DFT results

At the transition-state theory on HSE06-D3(BJ)//r2SCAN+rVV10 level, the reaction O-H* + BuCN → O-(BuCN·H)* (BuCN = pentanenitrile) on amorphous SiO₂ film surface with an areal OH density of 4.1/nm² (1.45 nm² surface unit cell, gas-phase pressure of 10 Pa) (remark: r2SCAN+rVV10 missed its lab check on sticking probabilities; a lower path may exist; one patch of a glass that a learned potential made; the product can fall back, so it assumes a further step that takes 1 s; the slab has a lower form) shows a log10 of the net rate per site in s⁻¹, ignoring competing reactions (150 °C) of -10.8, a log10 of the net rate per site in s⁻¹, ignoring competing reactions (250 °C) of -10.8, a log10 of the net rate per site in s⁻¹, ignoring competing reactions (350 °C) of -11.4 and a log10 of the net rate per site in s⁻¹, ignoring competing reactions (450 °C) of -11.9.